Computed values

Ag₂CdPbS₂Se₂ (space group Fmm2) / PET-OMAD-S (machine-learned potential) (remark: without LO-TO splitting) / highest Γ-point phonon frequency 263 cm^-1
Pd₂ScZn₂ (space group C2/m) / HSE12 / lowest zone-center optical phonon frequency (negative if imaginary) 75.03 cm^-1